Calculated properties

Ga7N2P3As2 (space group P1), neutral Ga vacancy (site 6 of 7), 28-atom cell, from the pure elements by MS-PBEl (remark: doubtful: it includes the strain energy of another functional's geometry) => formation energy 3.9 eV
monoclinic MgCd2Te3 (space group P21), neutral missing Cd atom (V_Cd) (site 1 of 2), 24-atom supercell, referenced to the pure elements by AM05 (remark: doubtful: it includes the strain energy of another functional's geometry) => formation energy 2.9 eV
rhombohedral ordered Ga0.5Al0.5P0.125As0.875 (space group R3), neutral missing As atom (V_As) (site 1 of 3), 32-atom supercell, referenced to the pure elements by r²SCAN+D3(BJ)-ATM+SOC (remark: doubtful: it includes the strain energy of another functional's geometry) => formation energy 2.9 eV
monoclinic ordered TaWS0.5Se3.5 (space group Pm), neutral missing Se atom (V_Se) (site 7 of 7), 24-atom supercell, referenced to the pure elements by vdW-DF-cx (remark: doubtful: it includes the strain energy of another functional's geometry) => formation energy 3.5 eV